With r2SCAN+rVV10, we obtain for the reaction Ru(EtCp)(NC4H4) → Ru(EtCp)* + NC4H4* (Ru(EtCp)(NC4H4) = (ethylcyclopentadienyl)(pyrrolyl)ruthenium) at a full inhibitor layer of (dimethylamino)trimethylsilane (bound by SiMe3(NMe2) → SiC5H14N* + ½ H2; 1.9 per nm²) on clean Ru(0001) (1.57 nm² supercell) (remark: not checked against measurements; the inhibitors move aside, over an unknown barrier) an E(adsorbed products) − E(separated reactants) of -0.66 eV.